Computed values

formula	case	functional	remark	result
dried amorphous SiO2, with strained, exposed Si and 1.4 free OH per nm²	Si atom (in Cl3Si; bonded to 3 Cl, and to O of the surface) of reacted SiCl4 (split into Cl3Si (on O) and Cl (on Si)), coverage 0.69 per nm²	PBEsol ΔSCF on r2SCAN+rVV10 geometries	not checked against measurements; one small patch, and a learned potential made the glass; the surface is metastable, as it has a lower form; other products may be lower	Si 2p3/2 core-level shift with respect to Si bound to 4 Cl atoms in gaseous SiCl4 -0.78 eV
bare Ru(0001)	Si atom (in C5H16NSi2; bonded to N and 3 C) of reacted SiMe3(NHSiMe3) (split into C5H16NSi2 (on Ru) and CH3 (on Ru)), coverage 0.99 per nm²	r2SCAN ΔSCF on r2SCAN+rVV10 geometries	not checked against measurements; other products may be lower	core-level Si 2p3/2 binding-energy shift (relative to Si bonded to N and 3 C in gaseous SiMe3(NHSiMe3), after adding the adsorbate-free surface's work function) 0.01 eV; initial-state part of the Si 2p3/2 shift (relative to Si bonded to N and 3 C in gaseous SiMe3(NHSiMe3), after adding the adsorbate-free surface's work function) 1.80 eV; final-state (screening) part of the Si 2p3/2 shift (relative to Si bonded to N and 3 C in gaseous SiMe3(NHSiMe3), after adding the adsorbate-free surface's work function) -1.79 eV
bare α-Al2O3(0001)	Si atom (bonded to 2 C and 2 N) of intact adsorbed SiMe2(NMe2)2, coverage 0.73 per nm²	HSE06 ΔSCF on r2SCAN+rVV10 geometries	not checked against measurements; at best metastable, as a reacted form is lower	Si 2p3/2 BE shift vs. Si bonded to 2 N and 2 C in Me2Si(NMe2)2(g) 1.57 eV
bare RuAl(110)	Si atom (in C5H16NSi2; bonded to N and 3 C) of reacted SiMe3(NHSiMe3) (split into C5H16NSi2 (on Ru) and CH3 (on Ru)), coverage 1.00 per nm²	r2SCAN ΔSCF on r2SCAN+rVV10 geometries	not checked against measurements; other products may be lower	core-level Si 2p3/2 binding-energy shift (relative to Si bonded to N and 3 C in gaseous SiMe3(NHSiMe3), after adding the adsorbate-free surface's work function) -0.33 eV; initial-state part of the Si 2p3/2 shift (relative to Si bonded to N and 3 C in gaseous SiMe3(NHSiMe3), after adding the adsorbate-free surface's work function) 1.43 eV; final-state (screening) part of the Si 2p3/2 shift (relative to Si bonded to N and 3 C in gaseous SiMe3(NHSiMe3), after adding the adsorbate-free surface's work function) -1.76 eV